## ordered Zr0.5Ti0.5Se2, two-dimensional crystal, +0.5% in-plane biaxial strain
DFT (LDA) results
work function Φ: 5.5 eV

## ordered SnTe0.5S0.5 (P4/mmm), at the lattice parameters of Pb2TeS
DFT-r2SCAN results
VRH shear modulus G: 25.49 GPa
E_Hill: 61.47 GPa
single-crystal elastic constant C11: 68.00 GPa
single-crystal elastic constant C12: 30.62 GPa
single-crystal elastic constant C13: 6.62 GPa
single-crystal elastic constant C33: 89.74 GPa

## PdPtS2 (Pmmm), Pmmm site ordering, fraction of unlike pairs = 67%
DFT-PBE results
energy relative to the Pmm2 ordering: -0.159 meV atom⁻¹

## NbReB (Fmmm)
DFT-PBE results
formation energy from the elements: -0.4 eV atom⁻¹

## InGaAlP3 (Cm), -1.5% [010] uniaxial strain
SevenNet-0 (machine-learned potential) results
average volume per atom: 22 Å³ per atom

## IrCo3 (R-3m)
DFT-r2SCAN results
net magnetization: 1.6 Bohr magnetons per atom

## rhombohedral BN
DFT (LDA) results
lowest optical phonon frequency at Γ (imaginary shown as negative): 754.3 1/cm

## NaYPb2O6 (P4/mmm), at 4 GPa
PET-OMAD-S (machine-learned potential) results
average volume per atom: 14 Å³ per atom

## TaAl5 (R-3c), +2.25% [0001] uniaxial strain
DFT-PBEsol results
cell length a: 4.982 Å
c lattice constant: 27.04 Å
ρ_calc: 5.414 g/cm^3
average nearest-neighbor distance ⟨dNN⟩: 2.763 Å
minimum first-shell distance around Ta: 2.787 Å
longest Ta bond length in the first coordination shell: 2.878 Å

## MnNiP2 (P-3m1)
SevenNet-l3i5 (machine-learned potential) results
single-crystal elastic constant C44: 99.24 GPa
ν_VRH: 0.378
speed of sound (longitudinal, polycrystalline): 6.122 km s⁻¹
transverse sound velocity vt of the polycrystalline aggregate: 2.708 km s⁻¹
Debye temperature (elastic): 391.7 K

## GeSi3 (R3m), +2% biaxial strain in the (0001) plane
DFT-PBE results
energy difference ΔE with respect to the unstrained lattice: 10.01 meV atom⁻¹
average of the two in-plane principal stresses (tension taken as positive): 3.659 GPa

## ordered In0.5Ga0.5S, two-dimensional crystal
DFT-r2SCAN results
theoretical smallest direct gap: 2.656 eV